- c-silicon, complex formed by a substitutional tellurium impurity and a substitutional arsenic impurity, energetically preferred configuration in each charge state: r²SCAN (remark: the pair may not be bound; one charge would lose its carrier to a band) (+2/+1) thermodynamic transition level above the valence band edge -0.13 eV, pressure coefficient of the (+2/+1) transition level relative to the valence band maximum -13 meV/GPa, pressure coefficient of EC − ε(+2/+1) -4 meV/GPa
- monoclinic HfO2 [P21/c], Ba on Hf's site: HSE06 (remark: the host's gap may be too narrow) (0/-2) thermodynamic transition level above the valence band edge 1.55 eV, (0/-2) thermodynamic transition level below the conduction band edge 4.17 eV